a single Mn adatom at a close-packed step of V(110) was studied in r²SCAN+rVV10 (remark: this method missed its lab check on barriers; functionals disagree on its spin), where its E_a for hopping along the step foot equals 0.193 eV, its Ehrlich-Schwoebel (ES) barrier, hopping mechanism, as descent saddle minus terrace saddle equals 1.067 eV and its saddle-point energy for step descent by exchange relative to the terrace-diffusion saddle point equals 0.517 eV.
Within r²SCAN+rVV10, an isolated Nb atom adsorbed at the B-type ledge of Ti(0001) (triangular microfacet geometry) (remark: this method missed its lab check on barriers; the adatom is metastable, as it's lower once it enters or rearranges the surface) is found to have an E_a for hopping along the step foot of 0.372 eV, a step-edge crossing barrier for a downward hop, referenced to the adatom at the upper edge of 1.468 eV and a step-down diffusion barrier via atomic exchange, relative to the upper-edge site of 0.307 eV.